- Zn5S2SeTe2 in Cm, (010) surface, 6.0 Å film: GAM calculated band gap 2.12 eV
- Ta-W-Mo compound TaW4Mo4 in I4/mmm, (100) slab, film 18.9 angstroms in thickness: HSE12s calculated band gap 0.00 eV